Computed values

With OFR2, we obtain for a Br atom occupying a S lattice site in Np$_4$SO$_3$ in Pm$\bar{3}$m, no. 221 (1 out of 4) a total spin moment per cell of 53.99 μ_B and a largest on-site spin moment of 3.617 μ_B.
With PBEsol, we obtain for F substituting for O in Ba2ScAuO6 in Fm-3m (1 in 24) (remark: doubtful) a total spin moment per cell of 0.333 μ_B and a largest on-site spin moment of 0.130 μ_B.
With LDA, we obtain for a neutral Se monovacancy in Mo$_3$VS$_6$Se$_2$ in P$\bar{6}$m2, no. 187 (36 atoms per supercell) (remark: doubtful) a total spin moment per cell of 0.470 μ_B and a largest on-site spin moment of 0.154 μ_B.
With rVV10, we obtain for Al substituting for Sn in tetragonal perovskite SnTiO3 in P4mm (25% Al) a total spin moment per cell of 1 μ_B and a largest on-site spin moment of 0.191 μ_B.
With PBEsol+D3, we obtain for a Sb atom occupying a Mg lattice site in MgLaCuP$_2$ in P3m1, no. 156 (1 out of 6) (remark: doubtful) a total spin moment per cell of 0.001 μ_B and a largest on-site spin moment of 0.000 μ_B.
With PBEsol, we obtain for a Gd atom occupying an In lattice site in hexagonal InGaO$_3$ in P6$_3$/mmc, no. 194 (1 out of 6) a total spin moment per cell of 7 μ_B and a largest on-site spin moment of 6.785 μ_B.
Calculations on Te substituting for Cl (site 1 of 2) in CuGaCl2I2 in P1 (1 in 12) with r²SCAN+D4 yield a total spin moment per cell of 1 μ_B and a largest on-site spin moment of 0.329 μ_B.
With r2SCAN, we obtain for a Co atom occupying a Rh lattice site (next to 8 Hf and 6 Rh) in Hf$_4$MnRh$_3$ in P4/mmm, no. 123 (1 out of 12) (remark: doubtful) a total spin moment per cell of 1.386 μ_B.
With r2SCAN, we obtain for a neutral As monovacancy (site 2 of 4) in In$_4$GaAs$_4$Sb in Imm2, no. 44 (30 atoms per supercell) (remark: doubtful) a total spin moment per cell of 0.335 μ_B and a largest on-site spin moment of 0.036 μ_B.
With vdW-DF2, we obtain for the neutral O vacancy (VO) in double perovskite Ba2CoReO6 (supercell of 40 atoms) (remark: not the ground state) a total spin moment per cell of 7.997 μ_B and a largest on-site spin moment of 2.180 μ_B.
With r²SCAN+rVV10, we obtain for a Zn atom occupying a Ga lattice site in GaAl$_2$BN$_4$ in I$\bar{4}$, no. 82 (1 out of 5) a total spin moment per cell of 1 μ_B and a largest on-site spin moment of 0.113 μ_B.
With PBEsol, we obtain for a Bi atom occupying a Sn lattice site in Cd$_2$SnGeP$_4$ in I$\bar{4}$, no. 82 (1 out of 4) (remark: doubtful) a total spin moment per cell of 0.092 μ_B and a largest on-site spin moment of 0.008 μ_B.
With mBEEF, we obtain for a neutral Li-on-Te antisite (next to 2 Bi, 3 Li and 1 Y) in Li2YBiTe4 in P2/m (32-atom cell) a total spin moment per cell of 1.002 μ_B and a largest on-site spin moment of 0.176 μ_B.
With PBEsol, we obtain for a Te atom occupying a Cu lattice site in SrCu$_2$O$_2$ in I4$_1$/amd, no. 141 (1 out of 12) (remark: doubtful) a total spin moment per cell of 0.150 μ_B and a largest on-site spin moment of 0.022 μ_B.
Calculations on a neutral Al monovacancy in KAlSiO$_4$ in I$\bar{4}$, no. 82 (28 atoms per supercell) with TASK yield a total spin moment per cell of 3 μ_B and a largest on-site spin moment of 0.535 μ_B.
With TASK, we obtain for a neutral Ta monovacancy in Bi$_3$TaO$_7$ in C222$_1$, no. 20 (44 atoms per supercell) a total spin moment per cell of 0.999 μ_B and a largest on-site spin moment of 0.152 μ_B.
Calculations on a Ni atom occupying an Ag lattice site in chalcopyrite AgAlS$_2$ (1 out of 8) with PBEsol yield a total spin moment per cell of 1 μ_B and a largest on-site spin moment of 0.747 μ_B.
With HISS, we obtain for a Na atom occupying a Ca lattice site in Ca$_2$SiS$_4$ in Fddd, no. 70 (1 out of 8) (remark: doubtful) a total spin moment per cell of 1 μ_B.
Calculations on a neutral Cr antisite on the Sc site in ScIn$_2$CrS$_6$ in R3, no. 146 (40 atoms per supercell) with MS-PBEl yield a total spin moment per cell of 15 μ_B and a largest on-site spin moment of 3.008 μ_B.
Calculations on a Pu atom occupying a U lattice site in K$_4$BaU$_3$O$_{12}$ in Im$\bar{3}$m, no. 229 (1 out of 6) with PBEsol+U+D3(BJ) yield a total spin moment per cell of 2 μ_B and a largest on-site spin moment of 1.942 μ_B.
Calculations on a neutral Hg antisite on the Te site (site 4 of 6) in Cd$_3$HgZn$_2$Te$_6$ in P3m1, no. 156 (36 atoms per supercell) with PBEsol (remark: doubtful) yield a total spin moment per cell of 0.215 μ_B and a largest on-site spin moment of 0.027 μ_B.
Calculations on a Mg atom occupying a Cr lattice site in beta-CrAsO$_4$ (1 out of 8) with r²SCAN+rVV10 yield a total spin moment per cell of 20 μ_B and a largest on-site spin moment of 2.511 μ_B.
Calculations on a P atom occupying an O lattice site (next to 4 Y) in Y$_6$MoO$_{12}$ in R$\bar{3}$, no. 148 (1 out of 36) with r2SCAN yield a total spin moment per cell of 1 μ_B.
Calculations on Ni substituting for Li in Na2Li2SrP2 in R-3m (1 in 14) with TASK yield a total spin moment per cell of 0.993 μ_B and a largest on-site spin moment of 0.766 μ_B.
Calculations on a neutral Rb monovacancy in Rb$_2$GeAs$_2$ in Ibam, no. 72 (30 atoms per supercell) with PBEsol (remark: doubtful) yield a total spin moment per cell of 0.283 μ_B and a largest on-site spin moment of 0.028 μ_B.
Calculations on a vanadium atom occupying a Hf lattice site in Ba$_3$Hf$_2$O$_7$ in I4/mmm, no. 139 (1 out of 4) with SCAN (remark: doubtful) yield a total spin moment per cell of 1 μ_B.
With PBEsol, we obtain for a neutral N monovacancy (next to 3 In, 2 Sc and 1 Y) in YSc$_2$In$_3$N$_6$ in Cm, no. 8 (24 atoms per supercell) (remark: doubtful) a total spin moment per cell of 0.002 μ_B and a largest on-site spin moment of 0.000 μ_B.
With r2SCAN, we obtain for a neutral Rb monovacancy in KRbU$_2$O$_6$ in Fm$\bar{3}$m, no. 225 (40 atoms per supercell) a total spin moment per cell of 7 μ_B and a largest on-site spin moment of 0.774 μ_B.
Calculations on a Li atom occupying a Nb lattice site in C15 NbCo$_2$ in Fd$\bar{3}$m, no. 227 (1 out of 8) with PBEsol (remark: doubtful) yield a total spin moment per cell of 1.888 μ_B and a largest on-site spin moment of 0.122 μ_B.
Calculations on a Ru atom occupying a Cu lattice site in cuprite (Cu$_2$O) (1 out of 16) with r²SCAN+SOC yield a total spin moment per cell of 2.98 μ_B, a largest on-site spin moment of 1.884 μ_B and a max. abs. orbital moment on a single atom of 0.094 μ_B.
Calculations on a Pb atom occupying a Li lattice site in RbLiMoO$_4$ in Cc, no. 9 (1 out of 4) with PBEsol (remark: doubtful) yield a total spin moment per cell of 0.500 μ_B and a largest on-site spin moment of 0.086 μ_B.
With PBEsol, we obtain for an Ag atom occupying a Mo lattice site (8-fold site) in Nb$_3$WMo$_2$Co$_7$ in R3m, no. 160 (1 out of 8) (remark: doubtful) a total spin moment per cell of 2.245 μ_B.